First-principles data

Crystal	Case	Functional	Remark	Energy of the transition state less that on the clean surface, both relative to the gas [eV]
reaction Ru(Cp)* → Ru(cyclo[CCHCHCHCH])* + H* on Ru(0001) precovered with 3.9 N per nm²	1.02 nm² surface supercell	optB88-vdW//rev-vdW-DF2	the same calculation in rev-vdW-DF2 missed its lab check on clean surfaces' barriers; the layer rearranges into a higher form than its reference, and a lower one may exist; the search may have missed a lower arrangement of the layer; it binds differently on the clean surface	0.19